At the r2SCAN with half a core hole level, an O atom (of a hydroxyl; neighbours Zn at 2.02 Å (which has 4 O), Ga at 2.16 Å (5 O), In at 2.32 Å (6 O); H at 0.991 Å; 0.99 Å from the defect) at interstitial H (charge +1; as a hydroxyl; nearest metals Zn at 2.4 Å, Zn at 2.5 Å, In at 2.6 Å, Ga at 2.9 Å and In at 3.0 Å) in InGaZnO4 (amorphous, quench rate = 3 K/ps) (remark: such values missed their lab check; a learned potential made the glass; includes a lasting rearrangement of the glass) shows a change in oxygen K-edge X-ray absorption onset energy from that of the same atom without the defect of 1.70 eV and an E_centroid(with defect) − E_centroid(without defect) for the same atom's O K-edge absorption of 1.33 eV. At the RPBE//rev-vdW-DF2 level, H overlayer of adatoms on Al-terminated Al3Ti(110) (1.4 nm² surface supercell) (remark: not checked against measurements) shows an E_form per adsorbate (mean, 15.0 nm⁻², H2(g) reference) of 0.03 eV, an E_form per adsorbate (mean, 17.1 nm⁻², H2(g) reference) of 0.03 eV and an E_form per adsorbate (mean, 21.4 nm⁻², H2(g) reference) of 0.05 eV. According to ωB97M-V//ωB97X-D3(BJ), the gas-phase ion-pair formation e⁻ + RuMe(CO) → RuMe⁻ + CO⁺ + e⁻ (remark: not checked against measurements; spin-contaminated) has a thermodynamic threshold energy at 0 K of 15.36 eV. At the r2SCAN+rVV10 level, an unsupported (100) nanosheet comprising 6 cationic layers of orthorhombic Pca21-HfO2 (bulk spontaneous polarization along [001], 2×1 surface supercell, clean faces) (remark: not checked against measurements) shows a mean Bader charge of the cations in cation layer 1, counted inward from the surface and averaged over the two faces of 2.59 e, a mean Bader charge of the cations in cation layer 2, counted inward from the surface and averaged over the two faces of 2.65 e and a mean Bader charge of the cations in cation layer 3, counted inward from the surface and averaged over the two faces of 2.66 e. According to r2SCAN+rVV10//rev-vdW-DF2, F overlayer of adatoms on Al-terminated Al3Ta(110) (1.4 nm² surface supercell) (remark: not checked against measurements) has an E_form per adsorbate (mean, 0.7 nm⁻², F2(g) reference) of -4.56 eV, an E_form per adsorbate (mean, 4.3 nm⁻², F2(g) reference) of -4.61 eV, an E_form per adsorbate (mean, 6.5 nm⁻², F2(g) reference) of -4.59 eV and an E_form per adsorbate (mean, 8.6 nm⁻², F2(g) reference) of -4.58 eV. At the HSE06 on r2SCAN geometries level, an added molybdenum atom in amorphous SiOₓ at x = 1.5 (q = 0, mean over supercells) (remark: not checked against measurements; the glass is a bond-switching model; an electronic state is unsure) shows a barrier for 10 Å migration out of its deepest site of 4.16 eV. According to GGA-PBEsol, the band of the O-H stretch of weakly hydrogen-bonded OH bonded to Si (one mode per cell) at the reacting site after the step O-H* + SiMe3Cl → O-SiMe3* + HCl on a-SiO2 surface at a coverage of 4.1 OH/nm² (1.5 nm² supercell) (remark: not checked against measurements; one small patch, and a learned potential made the glass; the product may have lower forms) has an IR intensity per cell with the field normal to the surface of 21 km/mol. At the r²SCAN level, the 13 non-hydroxyl O atoms (those within 4 Å of the defect) at interstitial H (charge -1; as a hydroxyl; nearest metals In at 2.4 Å, In at 2.6 Å, In at 2.7 Å, In at 2.8 Å and Ga at 3.1 Å) in amorphous In-Ga oxide (In:Ga = 2:1) (remark: not checked against measurements; a learned potential made the glass; metals trap two of the electrons, and in HSE06 such forms are almost never as stable as charge +1; without the cell's charged background, about 0.2 eV higher per unit of positive charge) shows a mean initial-state chemical shift in O 1s binding energy with respect to the same sites in the defect-free host of 0.17 eV. According to r²SCAN, a Zn atom (bonded to 4 O; 2.56 Å from the defect) at interstitial H (charge -1; as a hydroxyl; nearest metals Zn at 2.6 Å, In at 2.6 Å, Zn at 3.0 Å, In at 3.0 Å and In at 3.2 Å) in amorphous In-Ga-Zn-O (In:Ga:Zn = 5:1:3) (remark: such values missed their lab check; a learned potential made the glass; it may ionize in a larger cell; metals trap two of the electrons, and in HSE06 such forms are almost never as stable as charge +1; includes a lasting rearrangement of the glass) has a QCC C_Q for Zn-67 of -13.2 MHz and an asymmetry parameter of the nuclear quadrupole interaction of 0.48. According to scalar-relativistic MP2, the bromine–krypton neutral-atom pair in isolation (lowest-energy state found, zero impact parameter, as a function of c.m. collision energy) (remark: not checked against measurements) has a distance of closest approach r_0 at E = 1 eV of 2.411 Å, a distance of closest approach r_0 at E = 3 eV of 2.122 Å, a distance of closest approach r_0 at E = 10 eV of 1.784 Å, a distance of closest approach r_0 at E = 30 eV of 1.457 Å, a distance of closest approach r_0 at E = 100 eV of 1.136 Å and a distance of closest approach r_0 at E = 300 eV of 0.859 Å. At the GGA-PBEsol level, polar orthorhombic (Pca21) HfO2 with Ca on 6.25% of the cation sites and compensating vacancies on 3.12% of the O sites ((001) film at 0% biaxial strain, one quasi-random Hf30Ca2O62 cell) (remark: not checked against measurements) shows a unit-cell edge length a of 5.238 Å, a b of 5.022 Å and a lattice constant c of 5.083 Å. According to GGA-PBEsol, polar orthorhombic (Pca21) ZrO2 with Al on 6.25% of the cation sites, Ge on 3.12% of the cation sites and compensating vacancies on 1.56% of the O sites (stress-free, one quasi-random Zr29Al2GeO63 cell) (remark: not checked against measurements; the polar phase is strongly distorted) has a unit-cell edge length a of 5.246 Å, a b of 5.016 Å and a lattice constant c of 5.055 Å.